Task: estimate the DFT-r2SCAN result for C segregated at the Σ5 (210)[001] symmetric tilt grain boundary in bcc Nb (0.98 nm² per solute atom) (remark: this method missed its lab check).
Answer: lowest segregation energy, referenced to an interstitial site in bulk Nb (negative values favour segregation) -0.74 eV